First-principles data

* amorphous Si74Y26 oxide: r2SCAN+rVV10 (remark: a learned potential made the glass; this method failed its lab check; its conductivities tend to be low) Allen-Feldman thermal conductivity (100 K) 0.395 W/(m K), Allen-Feldman thermal conductivity (150 K) 0.533 W/(m K), Allen-Feldman thermal conductivity (200 K) 0.628 W/(m K), Allen-Feldman thermal conductivity (250 K) 0.697 W/(m K), Allen-Feldman thermal conductivity (400 K) 0.820 W/(m K), Allen-Feldman thermal conductivity (500 K) 0.865 W/(m K)
* amorphous Ge15Se67Te18: r2SCAN+rVV10 (remark: a learned potential made the glass; this method failed its lab check; its conductivities tend to be low) Allen-Feldman thermal conductivity (100 K) 0.117 W/(m K), Allen-Feldman thermal conductivity (150 K) 0.122 W/(m K), Allen-Feldman thermal conductivity (200 K) 0.124 W/(m K), Allen-Feldman thermal conductivity (250 K) 0.125 W/(m K), Allen-Feldman thermal conductivity (400 K) 0.126 W/(m K), Allen-Feldman thermal conductivity (500 K) 0.127 W/(m K)
* amorphous Si0.18C0.82 (ρ = 2.303 g/cm³): r2SCAN+rVV10 (remark: a learned potential made the glass; this method failed its lab check; its conductivities tend to be low) Allen-Feldman thermal conductivity (100 K) 0.423 W/(m K), Allen-Feldman thermal conductivity (150 K) 0.696 W/(m K), Allen-Feldman thermal conductivity (200 K) 0.923 W/(m K), Allen-Feldman thermal conductivity (250 K) 1.10 W/(m K), Allen-Feldman thermal conductivity (400 K) 1.44 W/(m K), Allen-Feldman thermal conductivity (500 K) 1.56 W/(m K)
* amorphous Ta2O5-doped ZrO2 (19.8 mol% Ta2O5): r2SCAN+rVV10 (remark: a learned potential made the glass; this method failed its lab check; its conductivities tend to be low) Allen-Feldman thermal conductivity (100 K) 0.438 W/(m K), Allen-Feldman thermal conductivity (150 K) 0.619 W/(m K), Allen-Feldman thermal conductivity (200 K) 0.752 W/(m K), Allen-Feldman thermal conductivity (250 K) 0.848 W/(m K), Allen-Feldman thermal conductivity (400 K) 1.00 W/(m K), Allen-Feldman thermal conductivity (500 K) 1.05 W/(m K)
* amorphous Sn0.57In0.43O1.785: r2SCAN+rVV10 (remark: a learned potential made the glass; this method failed its lab check; its conductivities tend to be low) Allen-Feldman thermal conductivity (100 K) 0.440 W/(m K), Allen-Feldman thermal conductivity (150 K) 0.579 W/(m K), Allen-Feldman thermal conductivity (200 K) 0.677 W/(m K), Allen-Feldman thermal conductivity (250 K) 0.745 W/(m K), Allen-Feldman thermal conductivity (400 K) 0.851 W/(m K), Allen-Feldman thermal conductivity (500 K) 0.883 W/(m K)
* amorphous S50As33Ag17: r2SCAN+rVV10 (remark: a learned potential made the glass; this method failed its lab check; its conductivities tend to be low) Allen-Feldman thermal conductivity (600 K) 0.214 W/(m K)
* amorphous Zn0.75Sn0.25O1.25: r2SCAN+rVV10 (remark: a learned potential made the glass; this method failed its lab check; its conductivities tend to be low) Allen-Feldman thermal conductivity (100 K) 0.452 W/(m K), Allen-Feldman thermal conductivity (150 K) 0.585 W/(m K), Allen-Feldman thermal conductivity (200 K) 0.674 W/(m K), Allen-Feldman thermal conductivity (250 K) 0.735 W/(m K), Allen-Feldman thermal conductivity (400 K) 0.826 W/(m K), Allen-Feldman thermal conductivity (500 K) 0.854 W/(m K)
* amorphous Ta2O5-Al2O3-HfO2 (29 mol% Ta2O5 and 23.7 mol% Al2O3, balance HfO2): r2SCAN+rVV10 (remark: a learned potential made the glass; this method failed its lab check; its conductivities tend to be low) Allen-Feldman thermal conductivity (100 K) 0.351 W/(m K), Allen-Feldman thermal conductivity (150 K) 0.491 W/(m K), Allen-Feldman thermal conductivity (200 K) 0.598 W/(m K), Allen-Feldman thermal conductivity (250 K) 0.680 W/(m K), Allen-Feldman thermal conductivity (400 K) 0.821 W/(m K), Allen-Feldman thermal conductivity (500 K) 0.868 W/(m K)
* amorphous Ta2O5-TiO2-WO3 (34.2 mol% WO3 and 31.6 mol% Ta2O5, balance TiO2): r2SCAN+rVV10 (remark: a learned potential made the glass; this method failed its lab check; its conductivities tend to be low) Allen-Feldman thermal conductivity (100 K) 0.344 W/(m K), Allen-Feldman thermal conductivity (150 K) 0.462 W/(m K), Allen-Feldman thermal conductivity (200 K) 0.546 W/(m K), Allen-Feldman thermal conductivity (250 K) 0.607 W/(m K), Allen-Feldman thermal conductivity (400 K) 0.713 W/(m K), Allen-Feldman thermal conductivity (500 K) 0.748 W/(m K)
* amorphous Sb36Te34Ge30: r2SCAN+rVV10 (remark: a learned potential made the glass; this method failed its lab check; its conductivities tend to be low) Allen-Feldman thermal conductivity (600 K) 0.158 W/(m K)
* amorphous Te61Se27Si7Ge5: r2SCAN+rVV10 (remark: a learned potential made the glass; this method failed its lab check; its conductivities tend to be low) Allen-Feldman thermal conductivity (100 K) 0.118 W/(m K), Allen-Feldman thermal conductivity (150 K) 0.122 W/(m K), Allen-Feldman thermal conductivity (200 K) 0.124 W/(m K), Allen-Feldman thermal conductivity (250 K) 0.124 W/(m K), Allen-Feldman thermal conductivity (400 K) 0.125 W/(m K), Allen-Feldman thermal conductivity (500 K) 0.125 W/(m K)
* amorphous Hf0.62Zr0.38O0.86N0.76: r2SCAN+rVV10 (remark: a learned potential made the glass; this method failed its lab check; its conductivities tend to be low) Allen-Feldman thermal conductivity (100 K) 0.412 W/(m K), Allen-Feldman thermal conductivity (150 K) 0.568 W/(m K), Allen-Feldman thermal conductivity (200 K) 0.688 W/(m K), Allen-Feldman thermal conductivity (250 K) 0.776 W/(m K), Allen-Feldman thermal conductivity (400 K) 0.919 W/(m K), Allen-Feldman thermal conductivity (500 K) 0.963 W/(m K)
* amorphous ZnO-SiO2-SnO2 (22 mol% SiO2 and 21 mol% SnO2, balance ZnO): r2SCAN+rVV10 (remark: a learned potential made the glass; this method failed its lab check; its conductivities tend to be low) Allen-Feldman thermal conductivity (600 K) 0.809 W/(m K)
* amorphous Si56N44 at 2.637 g/cm³: r2SCAN+rVV10 (remark: a learned potential made the glass; this method failed its lab check; its conductivities tend to be low) Allen-Feldman thermal conductivity (100 K) 0.444 W/(m K), Allen-Feldman thermal conductivity (150 K) 0.678 W/(m K), Allen-Feldman thermal conductivity (200 K) 0.842 W/(m K), Allen-Feldman thermal conductivity (250 K) 0.956 W/(m K), Allen-Feldman thermal conductivity (400 K) 1.14 W/(m K), Allen-Feldman thermal conductivity (500 K) 1.20 W/(m K)
* amorphous ZrO2-ZnO (37 mol% ZnO, balance ZrO2): r2SCAN+rVV10 (remark: a learned potential made the glass; this method failed its lab check; its conductivities tend to be low) Allen-Feldman thermal conductivity (600 K) 1.15 W/(m K)
* amorphous La2O3-doped HfO2 (4.2 mol% La2O3): r2SCAN+rVV10 (remark: a learned potential made the glass; this method failed its lab check; its conductivities tend to be low) Allen-Feldman thermal conductivity (100 K) 0.416 W/(m K), Allen-Feldman thermal conductivity (150 K) 0.576 W/(m K), Allen-Feldman thermal conductivity (200 K) 0.700 W/(m K), Allen-Feldman thermal conductivity (250 K) 0.790 W/(m K), Allen-Feldman thermal conductivity (400 K) 0.934 W/(m K), Allen-Feldman thermal conductivity (500 K) 0.978 W/(m K)
* amorphous Ti46Ge33Ta21 oxide: r2SCAN+rVV10 (remark: a learned potential made the glass; this method failed its lab check; its conductivities tend to be low) Allen-Feldman thermal conductivity (600 K) 0.914 W/(m K)
* amorphous As0.4S0.6: r2SCAN+rVV10 (remark: a learned potential made the glass; this method failed its lab check; its conductivities tend to be low) Allen-Feldman thermal conductivity (100 K) 0.157 W/(m K), Allen-Feldman thermal conductivity (150 K) 0.176 W/(m K), Allen-Feldman thermal conductivity (200 K) 0.187 W/(m K), Allen-Feldman thermal conductivity (250 K) 0.193 W/(m K), Allen-Feldman thermal conductivity (400 K) 0.201 W/(m K), Allen-Feldman thermal conductivity (500 K) 0.203 W/(m K)
* amorphous (SnO₂)₀.₈₃₇(In₂O₃)₀.₁₃₄(Ga₂O₃)₀.₀₂₉: r2SCAN+rVV10 (remark: a learned potential made the glass; this method failed its lab check; its conductivities tend to be low) Allen-Feldman thermal conductivity (600 K) 0.902 W/(m K)
* amorphous Ge42Se35Sb23: r2SCAN+rVV10 (remark: a learned potential made the glass; this method failed its lab check; its conductivities tend to be low) Allen-Feldman thermal conductivity (600 K) 0.187 W/(m K)
* amorphous La2O3-SiO2-HfO2-Ta2O5 (29.9 mol% SiO2, 20.9 mol% HfO2 and 3.7 mol% Ta2O5, balance La2O3): r2SCAN+rVV10 (remark: a learned potential made the glass; this method failed its lab check; its conductivities tend to be low) Allen-Feldman thermal conductivity (100 K) 0.375 W/(m K), Allen-Feldman thermal conductivity (150 K) 0.492 W/(m K), Allen-Feldman thermal conductivity (200 K) 0.571 W/(m K), Allen-Feldman thermal conductivity (250 K) 0.625 W/(m K), Allen-Feldman thermal conductivity (400 K) 0.707 W/(m K), Allen-Feldman thermal conductivity (500 K) 0.732 W/(m K)
* amorphous Nb2O5-La2O3 (32 mol% La2O3, balance Nb2O5): r2SCAN+rVV10 (remark: a learned potential made the glass; this method failed its lab check; its conductivities tend to be low) Allen-Feldman thermal conductivity (100 K) 0.368 W/(m K), Allen-Feldman thermal conductivity (150 K) 0.490 W/(m K), Allen-Feldman thermal conductivity (200 K) 0.576 W/(m K), Allen-Feldman thermal conductivity (250 K) 0.639 W/(m K), Allen-Feldman thermal conductivity (400 K) 0.744 W/(m K), Allen-Feldman thermal conductivity (500 K) 0.778 W/(m K)
* amorphous Ta2O5-doped TeO2 (21.2 mol% Ta2O5): r2SCAN+rVV10 (remark: a learned potential made the glass; this method failed its lab check; its conductivities tend to be low) Allen-Feldman thermal conductivity (600 K) 0.655 W/(m K)
* amorphous Se39Ga29As21Ge11: r2SCAN+rVV10 (remark: a learned potential made the glass; this method failed its lab check; its conductivities tend to be low) Allen-Feldman thermal conductivity (600 K) 0.238 W/(m K)